Q: What does PBEsol on HSE06 geometries give for a Sc–N defect pair (Sc_{Zr}–N_{O}) in monoclinic zirconia (P21/c) (charge -1, spin 1/2, on the O site with 4 Zr at a mean 2.21 Å, about C1 symmetry, nucleus: Zr with 6 O at 2.09 to 2.25 Å and 1 N at 2.21 Å, 2.21 Å from the atom with the most spin) (remark: this charge is never the stable one; the sign means little, as η is near 1)?
A: The quadrupole interaction constant eQV_zz/h for zirconium-91 is -24.6 MHz.